DFT (PBEsol) gives tetragonal SrCa3Pd (P4/mmm) (wavelength: 633, thickness: 10) a least plasma energy over polarisations of 3.22 eV, a reflectance at 633 nm of 71 %, a plasmonic quality −ε1/ε2 at 633 nm of 1.50, a lightness L* of 83, a redness a* of 2 and a yellowness b* of 9.
DFT (PBEsol) predicts that tetragonal BaPt2Cd2 (I4/mmm) (wavelength: 633, thickness: 10) has a least plasma energy over polarisations of 4.13 eV, a ratio of the second-greatest to the greatest of the three principal plasma energies of 0.84, a reflectance at 633 nm of 53 %, a plasmonic quality −ε1/ε2 at 633 nm of 0.00, a lightness L* of 77 and a redness a* of 1.
r2SCAN meta-GGA gives β1-Cu3Al a least plasma energy over polarisations of 9.29 eV, a share of sunlight that a flat surface absorbs of 18 %, a plasmonic quality −ε1/ε2 at 633 nm of 10.20, a reflectance at 633 nm of 95 %, a transmittance of daylight through a film 10 nm thick of 76 % and a contrast of the reflectance between polarisations at 633 nm of 0 points.
r2SCAN meta-GGA gives orthorhombic KGeTe (Cmcm) a least plasma energy over polarisations of 0.90 eV, a share of sunlight that a flat surface absorbs of 68 %, a plasmonic quality −ε1/ε2 at 555 nm of 0.00, a reflectance at 555 nm of 22 %, a transmittance of daylight through a film 10 nm thick of 73 % and a contrast of the reflectance between polarisations at 555 nm of 23 points.
r²SCAN+rVV10 gives rhombohedral MgZr2CF4 (R-3m) a least plasma energy over polarisations of 0.01 eV, a share of sunlight that a flat surface absorbs of 45 %, a plasmonic quality −ε1/ε2 at 1550 nm of 2.48, a reflectance at 1550 nm of 67 % and a contrast of the reflectance between polarisations at 1550 nm of 71 points.
r²SCAN+rVV10 gives BiTh2N2 (I4/mmm) a least plasma energy over polarisations of 0.32 eV, a share of sunlight that a flat surface absorbs of 57 %, a plasmonic quality −ε1/ε2 at 633 nm of 0.00 and a reflectance at 633 nm of 15 %.
r²SCAN+rVV10 predicts that ZnB2N2 (R-3m) has a least plasma energy over polarisations of 0.93 eV, a share of sunlight that a flat surface absorbs of 61 %, a plasmonic quality −ε1/ε2 at 633 nm of 0.00 and a reflectance at 633 nm of 8 %.
DFT (PBE) predicts that tetragonal Pd5InSb (P4/mmm) (wavelength: 633, thickness: 10) has a least plasma energy over polarisations of 3.06 eV, a reflectance at 633 nm of 69 %, a plasmonic quality −ε1/ε2 at 633 nm of 0.69, a lightness L* of 85, a redness a* of 0.00 and a yellowness b* of 7.
DFT (PBEsol) predicts that BaNiCuP2 (I-4m2) (wavelength: 633, thickness: 10) has a least plasma energy over polarisations of 3.32 eV, a ratio of the second-greatest to the greatest of the three principal plasma energies of 1, a reflectance at 633 nm of 36 %, a plasmonic quality −ε1/ε2 at 633 nm of 0.00, a lightness L* of 64 and a redness a* of 3.
r²SCAN+rVV10 predicts that tetragonal SrAgO2 (P4/mmm) has a least plasma energy over polarisations of 0.73 eV, a share of sunlight that a flat surface absorbs of 52 %, a plasmonic quality −ε1/ε2 at 633 nm of 0.48 and a reflectance at 633 nm of 52 %.
r²SCAN+rVV10 predicts that PdGaO2 (R-3m) (wavelength: 633, thickness: 10) has a least plasma energy over polarisations of 1.06 eV, a width of the clear window above the lowest plasmon of 0.29 eV, a reflectance at 633 nm of 32 %, a plasmonic quality −ε1/ε2 at 633 nm of 0.00, a lightness L* of 62 and a redness a* of 3.
r2SCAN meta-GGA predicts that cubic Nb3Mo4Pd (Im-3m) (wavelength: 633, thickness: 10) has a least plasma energy over polarisations of 5.81 eV, a reflectance at 633 nm of 66 %, a plasmonic quality −ε1/ε2 at 633 nm of 0.42, a lightness L* of 82, a redness a* of 3 and a yellowness b* of 2.
r²SCAN+rVV10 gives orthorhombic Li3Ba2BiTe3 (Pmm2) a least plasma energy over polarisations of 0.16 eV, a share of sunlight that a flat surface absorbs of 58 %, a plasmonic quality −ε1/ε2 at 1064 nm of 1.71, a reflectance at 1064 nm of 65 %, a transmittance of daylight through a film 10 nm thick of 77 % and a contrast of the reflectance between polarisations at 1064 nm of 61 points.
r2SCAN meta-GGA predicts that hexagonal NbSbHS2 (P-6m2) has a least plasma energy over polarisations of 2.67 eV, a share of sunlight that a flat surface absorbs of 46 %, a plasmonic quality −ε1/ε2 at 633 nm of 0.00, a reflectance at 633 nm of 43 % and a transmittance of daylight through a film 10 nm thick of 38 %.
DFT (PBEsol) predicts that trigonal CaMg6ZrB4 (P3m1) (wavelength: 800, thickness: 10) has a least plasma energy over polarisations of 1.47 eV, a reflectance at 800 nm of 83 %, a plasmonic quality −ε1/ε2 at 800 nm of 1.51, a lightness L* of 91, a redness a* of -3 and a yellowness b* of 5.
r²SCAN+rVV10 predicts that hexagonal Li5Ni3N3 (P-62m) has a least plasma energy over polarisations of 1.26 eV, a share of sunlight that a flat surface absorbs of 54 %, a plasmonic quality −ε1/ε2 at 633 nm of 0.26, a reflectance at 633 nm of 47 %, a transmittance of daylight through a film 10 nm thick of 63 % and a contrast of the reflectance between polarisations at 633 nm of 63 points.
r2SCAN meta-GGA gives BaTe3 (Cmcm) a least plasma energy over polarisations of 0.65 eV, a share of sunlight that a flat surface absorbs of 33 %, a plasmonic quality −ε1/ε2 at 633 nm of 2.11, a reflectance at 633 nm of 70 % and a transmittance of daylight through a film 10 nm thick of 75 %.
r²SCAN+rVV10 predicts that tetragonal ThGeSe (I4/mmm) (wavelength: 633, thickness: 10) has a least plasma energy over polarisations of 1.03 eV, a reflectance at 633 nm of 32 %, a plasmonic quality −ε1/ε2 at 633 nm of 0.00, a lightness L* of 65, a redness a* of -1 and a yellowness b* of -6.
r²SCAN+rVV10 gives tetragonal GaThN (P4/nmm) a least plasma energy over polarisations of 1.04 eV, a share of sunlight that a flat surface absorbs of 41 %, a plasmonic quality −ε1/ε2 at 1064 nm of 1.73, a reflectance at 1064 nm of 67 %, a transmittance of daylight through a film 10 nm thick of 62 % and a contrast of the reflectance between polarisations at 1064 nm of 58 points.
r2SCAN meta-GGA gives Ca2ThS3 (P-3m1) a least plasma energy over polarisations of 0.24 eV, a share of sunlight that a flat surface absorbs of 59 % and a transmittance of daylight through a film 200 nm thick of 4 %.
DFT (PBEsol) predicts that NiAs2 (Fm-3m) (wavelength: 633, thickness: 10) has a least plasma energy over polarisations of 4.95 eV, a reflectance at 633 nm of 55 %, a plasmonic quality −ε1/ε2 at 633 nm of 0.00, a lightness L* of 84, a redness a* of -9 and a yellowness b* of 4.
r2SCAN meta-GGA gives Cs7CdBC57 (Pm) (wavelength: 633, thickness: 10) a least plasma energy over polarisations of 0.85 eV, a ratio of the second-greatest to the greatest of the three principal plasma energies of 0.95, a width of the clear window above the lowest plasmon of 0.48 eV, a reflectance at 633 nm of 25 %, a plasmonic quality −ε1/ε2 at 633 nm of 0.00 and a lightness L* of 35.
r²SCAN+rVV10 gives tetragonal Na8PdBi7Sb2 (P4/mmm) a least plasma energy over polarisations of 1.63 eV, a share of sunlight that a flat surface absorbs of 30 %, a plasmonic quality −ε1/ε2 at 633 nm of 2.32, a reflectance at 633 nm of 68 %, a transmittance of daylight through a film 10 nm thick of 59 % and a contrast of the reflectance between polarisations at 633 nm of 65 points.
DFT (PBEsol) gives tetragonal NbW2Al (P42/mmc) (wavelength: 633, thickness: 10) a least plasma energy over polarisations of 2.60 eV, a reflectance at 633 nm of 58 %, a plasmonic quality −ε1/ε2 at 633 nm of 0.00, a lightness L* of 80, a redness a* of 1 and a yellowness b* of 2.